tetragonal In2Mg [I4/mmm, No. 139] / optB86b-vdW / N(E) within ~0.2 eV of EF 0.431 states/eV per atom / ⟨vF⟩ 11.05 10⁵ m/s
cubic Mo3V [Fm-3m, No. 225] / SG4 / N(E) within ~0.2 eV of EF 0.526 states/eV per atom / ⟨vF⟩ 6.489 10⁵ m/s / VRH shear modulus G 113.4 GPa / Hill-averaged Young's modulus 297.4 GPa / C11 467.0 GPa / C12 161.2 GPa
orthorhombic Co2Te [Cmcm, No. 63] / rVV10 / N(E) within ~0.2 eV of EF 0.749 states/eV per atom / spin polarisation in the vicinity of the Fermi level 25.59 % / largest on-site spin moment 1.328 μB
tetragonal Cu2InU2 [P4/mbm, No. 127] / rev-vdW-DF2+SOC (remark: not the ground state) / N(E) within ~0.2 eV of EF 2.067 states/eV per atom / largest on-site spin moment 2.297 μB / largest absolute orbital contribution to an atom's magnetic moment 1.375 μB
RbAg3I6 [Cmmm], at 6 GPa / r²SCAN / N(E) within ~0.2 eV of EF 0.488 states/eV per atom
tetragonal PtV8 [I4/mmm, No. 139] / LDA / N(E) within ~0.2 eV of EF 1.025 states/eV per atom
tetragonal Lu3Ni2Pd [P4/mmm, No. 123], under biaxial strain of +2% in the (100) plane, other dimensions fixed / WC / N(E) within ~0.2 eV of EF 0.643 states/eV per atom
TiSi2-type titanium digermanide, under biaxial strain of +1% in the (010) plane, other dimensions fixed / r²SCAN / N(E) within ~0.2 eV of EF 0.345 states/eV per atom / strain energy per atom 3.608 meV atom⁻¹ / mean in-plane stress σ∥ (positive = tensile) 3.498 GPa
orthorhombic PdSeTe [Pmn21, No. 31] / rSCAN / N(E) within ~0.2 eV of EF 0.461 states/eV per atom
Ni8Li [I4/mmm] / r²SCAN / N(E) within ~0.2 eV of EF 1.148 states/eV per atom / spin polarisation in the vicinity of the Fermi level -75.54 % / VRH shear modulus G 90.08 GPa / Hill-averaged Young's modulus 230.5 GPa / C11 320.1 GPa / C12 63.59 GPa
trigonal gallium(II) bromide (GaBr2) [P-3m1, No. 164] / HSE / N(E) within ~0.2 eV of EF 0.600 states/eV per atom / ⟨vF⟩ 3.902 10⁵ m/s
tetragonal Al5CoRu4 [P4/mmm, No. 123] / r²SCAN / N(E) within ~0.2 eV of EF 0.660 states/eV per atom